We ran DFT (r2SCAN) on Ag substituting for Mg in Mg2Si (Fm-3m) (1 in 32) (remark: doubtful) and found that its substitution energy E_sub is 0.83 eV.
We ran PET-OMat-S (machine-learned potential) on Ga substituting for Si (next to 2 Si and 2 Sn) in SnSi3 (P-4m2) (1 in 24) and found that its substitution energy E_sub is 0.04 eV.
When B substituting for C (site 3 of 3) in Sn5SiC6 (P31m) (1 in 18) is calculated with DFT (r2SCAN), the substitution energy E_sub is 0.76 eV.
When substitutional Pb on the Al site (Pb_Al) (next to 3 Al and 11 Li) in Li₅Al₄ (C2/m, No. 12) (sublattice concentration 1/32) is calculated with DFT-LDA (remark: doubtful: it includes the strain energy of another functional's geometry), the substitution energy E_sub is -0.06 eV.